Q: What does r²SCAN give for rhombohedral BTO?
A: The net magnetization is 0.00 Bohr magnetons per atom.